[HSE06 hybrid DFT] ordered Mg0.25Hg0.75S0.625Se0.375 (space group P3m1), biaxially strained by -2.4% in the (11-20) plane: computed bandgap energy = 0.34 eV
[v2-sregTM] Pt2PdMn3 (space group P3m1), no spin: computed bandgap energy = 0.00 eV
[HSE06 hybrid DFT] Ge5STe4 (space group Imm2): computed bandgap energy = 0.63 eV
[PBE0] Au1 K1 S2 (space group Cmcm): computed bandgap energy = 2.66 eV